Q: What does ωB97X-D3(BJ) give for the transition state for the insertion reaction SiH2(CH3)2 + SiH2 → CH3SiH(CH3)SiH3 in the gas phase (step 2 of the 2-step singlet mechanism)?
A: The magnitude of ν_imag is 132 cm^-1 and the net charge of the first reactant fragment from Hirshfeld population analysis is 0.14 e.

Task: estimate the ωB97X-D3(BJ) result for the gas-phase ligand-exchange TS for NbBr5 + Si2H6 → NbHBr4 + SiH3SiH2Br (singlet pathway).
Answer: magnitude of ν_imag 139 cm^-1, length of the additional Nb-Si bond between the two reactants 3.26 Å, Nb–Si Mayer BO (additional inter-reactant bond) 0.22 and net charge of the first reactant fragment from Hirshfeld population analysis 0.05 e

Q: What does ωB97X-D3(BJ) give for the transition state of the gas-phase protolysis WOCl4 + (CH3)2NNH2 → WO(CH3N(CH3)NH)Cl3 + HCl (singlet pathway)?
A: The magnitude of ν_imag is 847 cm^-1 and the net charge of the first reactant fragment from Hirshfeld population analysis is -0.41 e.

Task: estimate the ωB97X-D3(BJ) result for the transition state of the gas-phase reaction SiCl(CH3)3 + Si(OH)3(Si(OH)3) → Si(CH3)3(Si(OH)3) + SiCl(OH)3 (singlet path; second reactant: a molecular model of an oxygen vacancy, which is an Si-Si bond; surface modeled: silica) (remark: another of the model's groups binds in the highest saddle, which may lie too low).
Answer: magnitude of ν_imag 89 cm^-1, length of the additional Si–Si bond between the two reactants 2.76 Å, silicon–silicon Mayer bond order for the additional bond joining the two reactants 0.37, length of the additional Cl-H bond between the two reactants 2.10 Å, Cl–H Mayer BO (additional inter-reactant bond) 0.14 and net charge of the first reactant fragment from Hirshfeld population analysis -0.10 e

Task: estimate the ωB97X-D3(BJ) result for the transition state of the gas-phase abstraction ZrCl4 + H → ZrCl3 + HCl (doublet path).
Answer: magnitude of ν_imag 390 cm^-1, length of the additional Zr-H bond between the two reactants 2.33 Å, Zr–H Mayer BO (additional inter-reactant bond) 0.21, net charge of the first reactant fragment from Hirshfeld population analysis -0.11 e and sum of atomic spin populations over the first reactant 0.93

Task: estimate the ωB97X-D3(BJ) result for the transition state of the gas-phase ligand exchange Pt(MeCp)(CH3)3 + BCl3 → Pt(MeCp)(CH3)2Cl + BCl2CH3 (singlet pathway).
Answer: magnitude of ν_imag 116 cm^-1 and net charge of the first reactant fragment from Hirshfeld population analysis 0.56 e

Task: estimate the ωB97X-D3(BJ) result for the transition state of the gas-phase reaction HF + Si(OCH3)(OSiH3)3 → CH3OH + SiF(OSiH3)3 (singlet path; second reactant: a molecular model of a methoxy group; surface modeled: silica).
Answer: magnitude of ν_imag 380 cm^-1 and net charge of the first reactant fragment from Hirshfeld population analysis -0.06 e

Q: What does ωB97X-D3(BJ) give for the transition state of the gas-phase protolysis SiCl4 + HN(CH3)2 → SiCl3N(CH3)2 + HCl (singlet path)?
A: The magnitude of ν_imag is 140 cm^-1 and the net charge of the first reactant fragment from Hirshfeld population analysis is -0.33 e.

Task: estimate the ωB97X-D3(BJ) result for the transition state of the gas-phase protolysis Ir(acac)(CO)2 + HCOOH → Ir(HCOO)(CO)2 + Hacac (singlet path; Hacac: acetylacetone (enol), acac: acetylacetonate).
Answer: magnitude of ν_imag 678 cm^-1 and net charge of the first reactant fragment from Hirshfeld population analysis 0.05 e

Q: What does ωB97X-D3(BJ) give for the gas-phase ligand-exchange TS for SiF4 + SiH2Cl2 → SiClF3 + SiH2ClF (singlet pathway)?
A: The magnitude of ν_imag is 184 cm^-1 and the net charge of the first reactant fragment from Hirshfeld population analysis is -0.15 e.

Task: estimate the ωB97X-D3(BJ) result for the transition state for gas-phase oxidative addition of H2 to Co(CH2CHCH2)(CO)2 to give CoH2(CH2CHCH2)(CO)2 (step 2 of the 2-step singlet mechanism).
Answer: magnitude of ν_imag 377 cm^-1 and net charge of the first reactant fragment from Hirshfeld population analysis 0.05 e

Task: estimate the ωB97X-D3(BJ) result for the WBr5 + Si2H6 → W(SiH3)Br4 + SiH3Br silylation transition state in the gas phase (doublet PES).
Answer: magnitude of ν_imag 47 cm^-1, length of the additional W-Si bond between the two reactants 2.83 Å, W–Si Mayer BO (additional inter-reactant bond) 0.44, length of the additional Br-Si bond between the two reactants 2.91 Å, net charge of the first reactant fragment from Hirshfeld population analysis 0.05 e and sum of atomic spin populations over the first reactant 0.86

Task: estimate the ωB97X-D3(BJ) result for the transition state of the gas-phase reaction Si(CH3)3(NHSi(CH3)3) + Si(NH2)4 → Si(CH3)3(NHSi(NH2)3) + Si(CH3)3(NH2) (singlet path; second reactant: a molecular model of an amino group; surface modeled: silicon nitride).
Answer: magnitude of ν_imag 354 cm^-1 and net charge of the first reactant fragment from Hirshfeld population analysis 0.18 e

Q: What does ωB97X-D3(BJ) give for the transition state of the gas-phase oxygen transfer Ir(EtCp) + N2O → IrO(EtCp) + N2 (on the triplet surface)?
A: The magnitude of ν_imag is 502 cm^-1, the Ir–N bond length for the shorter additional bond between the two reactants is 2.17 Å, the Mayer bond order of the shorter additional Ir-N bond between the two reactants is 0.49, the Ir–N bond length for the longer additional bond between the two reactants is 2.50 Å, the Mayer bond order of the longer additional Ir-N bond between the two reactants is 0.13 and the net charge of the first reactant fragment from Hirshfeld population analysis is 0.28 e.

Task: estimate the ωB97X-D3(BJ) result for the transition state of the gas-phase ligand exchange NbI5 + SiH3N(CH3)2 → Nb(N(CH3)2)I4 + SiH3I (singlet pathway).
Answer: magnitude of ν_imag 116 cm^-1 and net charge of the first reactant fragment from Hirshfeld population analysis 0.12 e

Q: What does ωB97X-D3(BJ) give for the transition state of the gas-phase ligand exchange MoO2I2 + SiH3N(CH3)2 → MoO2(N(CH3)2)I + SiH3I (singlet pathway)?
A: The magnitude of ν_imag is 92 cm^-1 and the net charge of the first reactant fragment from Hirshfeld population analysis is 0.00 e.

Task: estimate the ωB97X-D3(BJ) result for the saddle point for the gas-phase TaCl5 + HI → TaCl4I + HCl protonolysis reaction (singlet pathway).
Answer: magnitude of ν_imag 595 cm^-1 and net charge of the first reactant fragment from Hirshfeld population analysis -0.06 e

Task: estimate the ωB97X-D3(BJ) result for the transition state of the gas-phase protolysis Ti(N(CH3)2)4 + NH3 → Ti(N(CH3)2)3(NH2) + HN(CH3)2 (singlet pathway).
Answer: magnitude of ν_imag 1274 cm^-1 and net charge of the first reactant fragment from Hirshfeld population analysis 0.03 e

Q: What does ωB97X-D3(BJ) give for the transition state of the gas-phase reaction MoOCl4 + Si(NH2)(OSiH3)3 → MoO(NHSi(OSiH3)3)Cl3 + HCl (singlet path; second reactant: a molecular model of an amino group on oxide; surface modeled: silicon oxynitride)?
A: The magnitude of ν_imag is 526 cm^-1 and the net charge of the first reactant fragment from Hirshfeld population analysis is 0.10 e.

Task: estimate the ωB97X-D3(BJ) result for the transition state of the gas-phase protolysis Ni(CH2CHCH2)Cp + CH3OH → Ni(CH3O)Cp + CH3CHCH2 (singlet pathway) (remark: spin-contaminated).
Answer: magnitude of ν_imag 1419 cm^-1, net charge of the first reactant fragment from Hirshfeld population analysis 0.04 e and magnitude of the net spin population on the first reactant's atoms 0.02

Task: estimate the ωB97X-D3(BJ) result for the transition state for gas-phase oxidative addition of H2O to Rh(CH2CHCH2)(CO) to give RhH(CH2CHCH2)(OH)(CO) (singlet pathway).
Answer: magnitude of ν_imag 957 cm^-1 and net charge of the first reactant fragment from Hirshfeld population analysis 0.21 e

Q: What does ωB97X-D3(BJ) give for the saddle point for the gas-phase SnCl4 + CH3OH → Sn(CH3O)Cl3 + HCl protonolysis reaction (singlet pathway)?
A: The magnitude of ν_imag is 409 cm^-1 and the net charge of the first reactant fragment from Hirshfeld population analysis is -0.05 e.

Task: estimate the ωB97X-D3(BJ) result for the transition state of the gas-phase reaction HfCp2Cl2 + Si(OH)2(OSiH3)2 → Hf(OSi(OH)(OSiH3)2)Cp2Cl + HCl (singlet path; second reactant: a molecular model of a geminal silanol; surface modeled: silica).
Answer: magnitude of ν_imag 107 cm^-1 and net charge of the first reactant fragment from Hirshfeld population analysis 0.06 e

Q: What does ωB97X-D3(BJ) give for the transition state of the gas-phase ligand exchange Al(CH3CH(CH3)O)(CH3)2 + SiH2Cl2 → Al(CH3CH(CH3)O)(CH3)Cl + SiH2ClCH3 (singlet path)?
A: The magnitude of ν_imag is 162 cm^-1, the length of the additional Al-Si bond between the two reactants is 2.83 Å, the Al–Si Mayer BO (additional inter-reactant bond) is 0.15 and the net charge of the first reactant fragment from Hirshfeld population analysis is 0.09 e.

Q: What does ωB97X-D3(BJ) give for the transition state of the gas-phase silylation MoH2Cp2 + SiH4 → MoH2(SiH3)Cp + CpH (singlet path)?
A: The magnitude of ν_imag is 719 cm^-1, the length of the additional Mo-H bond between the two reactants is 1.72 Å, the Mo–H Mayer BO (additional inter-reactant bond) is 0.51, the length of the additional H-Si bond between the two reactants is 2.02 Å, the H–Si Mayer BO (additional inter-reactant bond) is 0.19 and the net charge of the first reactant fragment from Hirshfeld population analysis is 0.18 e.

Q: What does ωB97X-D3(BJ) give for the transition state of the gas-phase abstraction RhCl3 + H → RhCl2 + HCl (quartet path)?
A: The magnitude of ν_imag is 627 cm^-1, the length of the additional Rh-H bond between the two reactants is 1.54 Å, the Rh–H Mayer BO (additional inter-reactant bond) is 0.76, the net charge of the first reactant fragment from Hirshfeld population analysis is -0.07 e and the sum of atomic spin populations over the first reactant is 3.04.

Q: What does ωB97X-D3(BJ) give for the saddle point for the gas-phase SiH(CH3)3 + CH3OH → SiH(CH3)2(OCH3) + CH4 protonolysis reaction (singlet pathway)?
A: The magnitude of ν_imag is 1037 cm^-1 and the net charge of the first reactant fragment from Hirshfeld population analysis is -0.13 e.

Task: estimate the ωB97X-D3(BJ) result for the transition state of the gas-phase oxidative addition WCp2 + SiH2Cl2 → WH(SiHCl2)Cp2 (on the triplet surface).
Answer: magnitude of ν_imag 284 cm^-1, length of the additional C-Si bond between the two reactants 2.83 Å, C–Si Mayer BO (additional inter-reactant bond) 0.13, net charge of the first reactant fragment from Hirshfeld population analysis 0.38 e and sum of atomic spin populations over the first reactant 1.79

Task: estimate the ωB97X-D3(BJ) result for the transition state of the gas-phase reaction RuCp2 + SiF(OSiH3)3 → RuCpF + Si(OSiH3)3(cyclo[CHCHCHCHCH]) (singlet path, step 2 of 2; second reactant: a molecular model of a fluoride; surface modeled: silica).
Answer: magnitude of ν_imag 59 cm^-1 and net charge of the first reactant fragment from Hirshfeld population analysis 0.42 e

Q: What does ωB97X-D3(BJ) give for the transition state of the gas-phase oxidative addition Ru(cymene) + H2 → RuH2(cymene) (triplet path, step 2 of 2; cymene: p-cymene)?
A: The magnitude of ν_imag is 656 cm^-1, the net charge of the first reactant fragment from Hirshfeld population analysis is 0.17 e and the sum of atomic spin populations over the first reactant is 1.90.

Q: What does ωB97X-D3(BJ) give for the transition state of the gas-phase reaction Si(CH3)3(NHSi(CH3)3) + HOSiH2OSiH2OH → Si(CH3)3(OSiH2OSiH2OH) + Si(CH3)3(NH2) (singlet path; path: proton relay through the neighboring OH; second reactant: a molecular model of a pair of neighbouring silanols; surface modeled: silica)?
A: The magnitude of ν_imag is 73 cm^-1 and the net charge of the first reactant fragment from Hirshfeld population analysis is 0.48 e.

Q: What does ωB97X-D3(BJ) give for the transition state of the gas-phase silylation SiH2Cl2 + Si2H6 → SiH3SiH2Cl + SiH3Cl (singlet path)?
A: The magnitude of ν_imag is 244 cm^-1, the length of the additional Si–Si bond between the two reactants is 2.71 Å, the silicon–silicon Mayer bond order for the additional bond joining the two reactants is 0.34 and the net charge of the first reactant fragment from Hirshfeld population analysis is -0.18 e.